crystal & space group & case & method & remark & result \\
\hline
Y3Pt2AuZn3 & P-62m & (10-10) surface, 18.9 Å film & OFR2 & - & density of states within about 0.2 eV of the Fermi level 0.698 states/eV per atom \\
monoclinic Ni$_3$Cu & No. 12 & (010) surface plane, 4.9 Å thick film & HSE06 & doubtful: the run may have ended in a false, metastable or unconverged electronic or spin state & density of states within about 0.2 eV of the Fermi level 0.273 states/eV per atom; spin polarisation near the Fermi level 12.06 %; largest spin moment on one atom 1.056 μB \\
rhombohedral V$_6$Fe$_7$ & No. 166 & (10-11) surface plane, 11.8 Å thick film & PBEsol & doubtful & density of states within about 0.2 eV of the Fermi level 1.402 states/eV per atom; spin polarisation near the Fermi level -3.15 %; largest spin moment on one atom 2.371 μB \\
Nb2In5 & P4/mbm & (100) surface, 15.0 Å film & HSE12s+SOC & - & density of states within about 0.2 eV of the Fermi level 0.479 states/eV per atom \\